Relaxed structures from a DFT study of InN (P63mc); wurtzite structure, in shear on (0001) along [1-100]

They can include metastable forms, forms that only their symmetry keeps from distorting, and reference structures, such as a clean host or a free molecule. Many lattices were held, and may come from another functional.

The crystal (InN), relaxed in r2SCAN with its shear strain held at 1.4% and its other strains free:
{"group": "Cm", "cell": {"a": 6.143, "b": 3.547, "c": 5.723, "beta": 90.8}, "sites": [["In", "2a", 0.166, 0.5, 0.5011], ["In", "2a", 0.3327, 0, 0.0011], ["N", "2a", 0.1674, 0.5, 0.1219], ["N", "2a", 0.3339, 0, 0.6219]]}

The crystal (InN), relaxed in r2SCAN with its shear strain held at 3.5% and its other strains free:
{"group": "Cm", "cell": {"a": 6.138, "b": 3.548, "c": 5.728, "beta": 92.0}, "sites": [["In", "2a", 0.1652, 0.5, 0.5009], ["In", "2a", 0.3316, 0, 0.0009], ["N", "2a", 0.1684, 0.5, 0.1221], ["N", "2a", 0.3348, 0, 0.622]]}

The crystal (InN), relaxed in r2SCAN with its shear strain held at 7% and its other strains free:
{"group": "Cm", "cell": {"a": 6.118, "b": 3.552, "c": 5.745, "beta": 94.0}, "sites": [["In", "2a", 0.1639, 0.5, 0.5004], ["In", "2a", 0.3296, 0, 0.0003], ["N", "2a", 0.1708, 0.5, 0.1227], ["N", "2a", 0.3357, 0, 0.6226]]}

The crystal (InN), relaxed in r2SCAN with its shear strain held at 10.5% and its other strains free:
{"group": "Cm", "cell": {"a": 6.087, "b": 3.557, "c": 5.772, "beta": 95.97}, "sites": [["In", "2a", 0.1623, 0.5, 0.4994], ["In", "2a", 0.3278, 0, 0.9993], ["N", "2a", 0.1739, 0.5, 0.1238], ["N", "2a", 0.3361, 0, 0.6234]]}

The crystal (InN), relaxed in r2SCAN with its shear strain held at 14% and its other strains free:
{"group": "Cm", "cell": {"a": 6.046, "b": 3.563, "c": 5.807, "beta": 97.93}, "sites": [["In", "2a", 0.1606, 0.5, 0.4981], ["In", "2a", 0.3258, 0, 0.998], ["N", "2a", 0.1776, 0.5, 0.1254], ["N", "2a", 0.336, 0, 0.6245]]}

The crystal (InN), relaxed in r2SCAN with its shear strain held at 17.5% and its other strains free:
{"group": "Cm", "cell": {"a": 5.998, "b": 3.57, "c": 5.848, "beta": 99.86}, "sites": [["In", "2a", 0.1588, 0.5, 0.4967], ["In", "2a", 0.3235, 0, 0.9963], ["N", "2a", 0.1819, 0.5, 0.1274], ["N", "2a", 0.3357, 0, 0.6256]]}

The crystal (InN), relaxed in r2SCAN with its shear strain held at 21% and its other strains free:
{"group": "Cm", "cell": {"a": 5.943, "b": 3.577, "c": 5.896, "beta": 101.76}, "sites": [["In", "2a", 0.1569, 0.5, 0.4949], ["In", "2a", 0.3211, 0, 0.9944], ["N", "2a", 0.1868, 0.5, 0.1298], ["N", "2a", 0.3351, 0, 0.6268]]}

The crystal (InN), relaxed in r2SCAN with its shear strain held at 24.5% and its other strains free:
{"group": "Cm", "cell": {"a": 5.889, "b": 3.582, "c": 5.947, "beta": 103.64}, "sites": [["In", "2a", 0.1547, 0.5, 0.4931], ["In", "2a", 0.3186, 0, 0.9922], ["N", "2a", 0.1922, 0.5, 0.1326], ["N", "2a", 0.3345, 0, 0.628]]}

The crystal (InN), relaxed in r2SCAN with its shear strain held at 28% and its other strains free:
{"group": "Cm", "cell": {"a": 5.837, "b": 3.582, "c": 6.001, "beta": 105.49}, "sites": [["In", "2a", 0.1515, 0.5, 0.4909], ["In", "2a", 0.3163, 0, 0.9898], ["N", "2a", 0.1983, 0.5, 0.1359], ["N", "2a", 0.3338, 0, 0.6294]]}

The crystal (InN), relaxed in r2SCAN with its shear strain held at 31.5% and its other strains free:
{"group": "Cm", "cell": {"a": 5.789, "b": 3.577, "c": 6.059, "beta": 107.31}, "sites": [["In", "2a", 0.1469, 0.5, 0.4881], ["In", "2a", 0.3148, 0, 0.9872], ["N", "2a", 0.2056, 0.5, 0.1397], ["N", "2a", 0.3327, 0, 0.6309]]}

The crystal (InN), relaxed in r2SCAN with its shear strain held at 35% and its other strains free:
{"group": "Cm", "cell": {"a": 5.749, "b": 3.563, "c": 6.12, "beta": 109.1}, "sites": [["In", "2a", 0.1852, 0.5, 0.0156], ["In", "2a", 0.3604, 0, 0.5152], ["N", "2a", 0.1694, 0.5, 0.3678], ["N", "2a", 0.2851, 0, 0.8554]]}

The crystal (InN), relaxed in r2SCAN with its shear strain held at 38.5% and its other strains free:
{"group": "Cm", "cell": {"a": 5.731, "b": 3.531, "c": 6.187, "beta": 110.86}, "sites": [["In", "2a", 0.1794, 0.5, 0.0183], ["In", "2a", 0.3753, 0, 0.5195], ["N", "2a", 0.1752, 0.5, 0.3676], ["N", "2a", 0.2701, 0, 0.8485]]}

The crystal (InN), relaxed in r2SCAN with its shear strain held at 36.75% and its other strains free:
{"group": "Cm", "cell": {"a": 5.733, "b": 3.552, "c": 6.153, "beta": 109.99}, "sites": [["In", "2a", 0.1843, 0.5, 0.0171], ["In", "2a", 0.3652, 0, 0.517], ["N", "2a", 0.1709, 0.5, 0.3673], ["N", "2a", 0.2795, 0, 0.8526]]}

The crystal (InN), relaxed in r2SCAN with its shear strain held at 33.49% and its other strains free:
{"group": "Cm", "cell": {"a": 5.765, "b": 3.57, "c": 6.094, "beta": 108.33}, "sites": [["In", "2a", 0.1424, 0.5, 0.4862], ["In", "2a", 0.3153, 0, 0.9857], ["N", "2a", 0.2114, 0.5, 0.1426], ["N", "2a", 0.3309, 0, 0.6314]]}

The crystal (InN), relaxed in PBEsol with its shear strain held at 1.4% and its other strains free:
{"group": "Cm", "cell": {"a": 6.123, "b": 3.536, "c": 5.713, "beta": 90.8}, "sites": [["In", "2a", 0.166, 0.5, 0.5009], ["In", "2a", 0.3327, 0, 0.0009], ["N", "2a", 0.1674, 0.5, 0.1221], ["N", "2a", 0.3339, 0, 0.6221]]}

The crystal (InN), relaxed in PBEsol with its shear strain held at 3.5% and its other strains free:
{"group": "Cm", "cell": {"a": 6.118, "b": 3.537, "c": 5.717, "beta": 92.0}, "sites": [["In", "2a", 0.1651, 0.5, 0.5008], ["In", "2a", 0.3317, 0, 0.0007], ["N", "2a", 0.1686, 0.5, 0.1223], ["N", "2a", 0.3347, 0, 0.6222]]}

The crystal (InN), relaxed in PBEsol with its shear strain held at 7% and its other strains free:
{"group": "Cm", "cell": {"a": 6.099, "b": 3.541, "c": 5.733, "beta": 94.0}, "sites": [["In", "2a", 0.1636, 0.5, 0.5002], ["In", "2a", 0.3298, 0, 0.0001], ["N", "2a", 0.171, 0.5, 0.1229], ["N", "2a", 0.3356, 0, 0.6228]]}

The crystal (InN), relaxed in PBEsol with its shear strain held at 10.5% and its other strains free:
{"group": "Cm", "cell": {"a": 6.068, "b": 3.546, "c": 5.759, "beta": 95.98}, "sites": [["In", "2a", 0.1621, 0.5, 0.4992], ["In", "2a", 0.3279, 0, 0.9992], ["N", "2a", 0.1741, 0.5, 0.124], ["N", "2a", 0.336, 0, 0.6236]]}

The crystal (InN), relaxed in PBEsol with its shear strain held at 14% and its other strains free:
{"group": "Cm", "cell": {"a": 6.028, "b": 3.553, "c": 5.791, "beta": 97.94}, "sites": [["In", "2a", 0.1605, 0.5, 0.4981], ["In", "2a", 0.3257, 0, 0.9979], ["N", "2a", 0.1777, 0.5, 0.1255], ["N", "2a", 0.3361, 0, 0.6245]]}

The crystal (InN), relaxed in PBEsol with its shear strain held at 17.5% and its other strains free:
{"group": "Cm", "cell": {"a": 5.981, "b": 3.56, "c": 5.831, "beta": 99.87}, "sites": [["In", "2a", 0.1587, 0.5, 0.4966], ["In", "2a", 0.3234, 0, 0.9963], ["N", "2a", 0.1821, 0.5, 0.1275], ["N", "2a", 0.3358, 0, 0.6256]]}

The crystal (InN), relaxed in PBEsol with its shear strain held at 21% and its other strains free:
{"group": "Cm", "cell": {"a": 5.927, "b": 3.569, "c": 5.876, "beta": 101.78}, "sites": [["In", "2a", 0.1566, 0.5, 0.4949], ["In", "2a", 0.3211, 0, 0.9945], ["N", "2a", 0.1872, 0.5, 0.1299], ["N", "2a", 0.3351, 0, 0.6268]]}

The crystal (InN), relaxed in PBEsol with its shear strain held at 24.5% and its other strains free:
{"group": "Cm", "cell": {"a": 5.874, "b": 3.573, "c": 5.924, "beta": 103.66}, "sites": [["In", "2a", 0.154, 0.5, 0.4929], ["In", "2a", 0.3188, 0, 0.9924], ["N", "2a", 0.1929, 0.5, 0.1327], ["N", "2a", 0.3343, 0, 0.6279]]}

The crystal (InN), relaxed in PBEsol with its shear strain held at 28% and its other strains free:
{"group": "Cm", "cell": {"a": 5.818, "b": 3.576, "c": 5.978, "beta": 105.52}, "sites": [["In", "2a", 0.1509, 0.5, 0.4907], ["In", "2a", 0.3164, 0, 0.99], ["N", "2a", 0.1992, 0.5, 0.136], ["N", "2a", 0.3334, 0, 0.6292]]}

The crystal (InN), relaxed in PBEsol with its shear strain held at 31.5% and its other strains free:
{"group": "Cm", "cell": {"a": 5.772, "b": 3.57, "c": 6.035, "beta": 107.34}, "sites": [["In", "2a", 0.1465, 0.5, 0.488], ["In", "2a", 0.3147, 0, 0.9874], ["N", "2a", 0.2065, 0.5, 0.1399], ["N", "2a", 0.3323, 0, 0.6307]]}

The crystal (InN), relaxed in PBEsol with its shear strain held at 38.5% and its other strains free:
{"group": "Cm", "cell": {"a": 5.712, "b": 3.527, "c": 6.163, "beta": 110.9}, "sites": [["In", "2a", 0.181, 0.5, 0.0184], ["In", "2a", 0.374, 0, 0.5195], ["N", "2a", 0.1744, 0.5, 0.3676], ["N", "2a", 0.2705, 0, 0.8485]]}

The crystal (InN), relaxed in PBEsol with its shear strain held at 36.75% and its other strains free:
{"group": "Cm", "cell": {"a": 5.716, "b": 3.547, "c": 6.129, "beta": 110.03}, "sites": [["In", "2a", 0.1853, 0.5, 0.0171], ["In", "2a", 0.3648, 0, 0.517], ["N", "2a", 0.1706, 0.5, 0.3674], ["N", "2a", 0.2794, 0, 0.8526]]}

The crystal (InN), relaxed in PBEsol with its shear strain held at 35% and its other strains free:
{"group": "Cm", "cell": {"a": 5.731, "b": 3.558, "c": 6.096, "beta": 109.14}, "sites": [["In", "2a", 0.1852, 0.5, 0.0155], ["In", "2a", 0.3609, 0, 0.5153], ["N", "2a", 0.1699, 0.5, 0.3682], ["N", "2a", 0.284, 0, 0.855]]}

The crystal (InN), relaxed in RPBE with its shear strain held at 1.4% and its other strains free:
{"group": "Cm", "cell": {"a": 6.253, "b": 3.61, "c": 5.836, "beta": 90.8}, "sites": [["In", "2a", 0.1672, 0.5, 0.9991], ["In", "2a", 0.3339, 0, 0.4991], ["N", "2a", 0.1661, 0.5, 0.3779], ["N", "2a", 0.3327, 0, 0.8779]]}

The crystal (InN), relaxed in RPBE with its shear strain held at 3.5% and its other strains free:
{"group": "Cm", "cell": {"a": 6.247, "b": 3.611, "c": 5.841, "beta": 92.0}, "sites": [["In", "2a", 0.1653, 0.5, 0.5007], ["In", "2a", 0.3318, 0, 0.0007], ["N", "2a", 0.1684, 0.5, 0.1223], ["N", "2a", 0.3346, 0, 0.6223]]}

The crystal (InN), relaxed in RPBE with its shear strain held at 7% and its other strains free:
{"group": "Cm", "cell": {"a": 6.229, "b": 3.615, "c": 5.858, "beta": 94.0}, "sites": [["In", "2a", 0.164, 0.5, 0.5002], ["In", "2a", 0.3301, 0, 0.0002], ["N", "2a", 0.1706, 0.5, 0.1228], ["N", "2a", 0.3353, 0, 0.6227]]}

The crystal (InN), relaxed in RPBE with its shear strain held at 10.5% and its other strains free:
{"group": "Cm", "cell": {"a": 6.201, "b": 3.619, "c": 5.884, "beta": 95.98}, "sites": [["In", "2a", 0.1628, 0.5, 0.4994], ["In", "2a", 0.3282, 0, 0.9993], ["N", "2a", 0.1732, 0.5, 0.1238], ["N", "2a", 0.3358, 0, 0.6234]]}

The crystal (InN), relaxed in RPBE with its shear strain held at 14% and its other strains free:
{"group": "Cm", "cell": {"a": 6.162, "b": 3.626, "c": 5.921, "beta": 97.93}, "sites": [["In", "2a", 0.1615, 0.5, 0.4983], ["In", "2a", 0.3262, 0, 0.9982], ["N", "2a", 0.1765, 0.5, 0.1251], ["N", "2a", 0.3357, 0, 0.6244]]}

The crystal (InN), relaxed in RPBE with its shear strain held at 17.5% and its other strains free:
{"group": "Cm", "cell": {"a": 6.119, "b": 3.633, "c": 5.962, "beta": 99.86}, "sites": [["In", "2a", 0.1601, 0.5, 0.4971], ["In", "2a", 0.3241, 0, 0.9968], ["N", "2a", 0.1804, 0.5, 0.1268], ["N", "2a", 0.3355, 0, 0.6253]]}

The crystal (InN), relaxed in RPBE with its shear strain held at 21% and its other strains free:
{"group": "Cm", "cell": {"a": 6.068, "b": 3.64, "c": 6.011, "beta": 101.76}, "sites": [["In", "2a", 0.1586, 0.5, 0.4956], ["In", "2a", 0.3217, 0, 0.9951], ["N", "2a", 0.1848, 0.5, 0.1289], ["N", "2a", 0.3349, 0, 0.6264]]}

The crystal (InN), relaxed in RPBE with its shear strain held at 24.5% and its other strains free:
{"group": "Cm", "cell": {"a": 6.017, "b": 3.646, "c": 6.065, "beta": 103.64}, "sites": [["In", "2a", 0.1567, 0.5, 0.494], ["In", "2a", 0.3194, 0, 0.9932], ["N", "2a", 0.1898, 0.5, 0.1313], ["N", "2a", 0.334, 0, 0.6276]]}

The crystal (InN), relaxed in RPBE with its shear strain held at 28% and its other strains free:
{"group": "Cm", "cell": {"a": 5.967, "b": 3.649, "c": 6.121, "beta": 105.48}, "sites": [["In", "2a", 0.1544, 0.5, 0.4922], ["In", "2a", 0.3173, 0, 0.9911], ["N", "2a", 0.1953, 0.5, 0.134], ["N", "2a", 0.333, 0, 0.6287]]}

The crystal (InN), relaxed in RPBE with its shear strain held at 31.5% and its other strains free:
{"group": "Cm", "cell": {"a": 5.918, "b": 3.648, "c": 6.184, "beta": 107.29}, "sites": [["In", "2a", 0.1513, 0.5, 0.4901], ["In", "2a", 0.3152, 0, 0.9888], ["N", "2a", 0.2016, 0.5, 0.1371], ["N", "2a", 0.3319, 0, 0.63]]}

The crystal (InN), relaxed in RPBE with its shear strain held at 38.5% and its other strains free:
{"group": "Cm", "cell": {"a": 5.856, "b": 3.614, "c": 6.319, "beta": 110.83}, "sites": [["In", "2a", 0.1792, 0.5, 0.0163], ["In", "2a", 0.3688, 0, 0.5156], ["N", "2a", 0.1761, 0.5, 0.3688], ["N", "2a", 0.276, 0, 0.8533]]}

The crystal (InN), relaxed in RPBE with its shear strain held at 36.75% and its other strains free:
{"group": "Cm", "cell": {"a": 5.864, "b": 3.631, "c": 6.284, "beta": 109.96}, "sites": [["In", "2a", 0.1841, 0.5, 0.0151], ["In", "2a", 0.3592, 0, 0.5139], ["N", "2a", 0.1715, 0.5, 0.3683], ["N", "2a", 0.2852, 0, 0.8567]]}

The crystal (InN), relaxed in RPBE with its shear strain held at 35% and its other strains free:
{"group": "Cm", "cell": {"a": 5.88, "b": 3.638, "c": 6.249, "beta": 109.08}, "sites": [["In", "2a", 0.1845, 0.5, 0.0137], ["In", "2a", 0.3554, 0, 0.5125], ["N", "2a", 0.1704, 0.5, 0.369], ["N", "2a", 0.2897, 0, 0.8588]]}
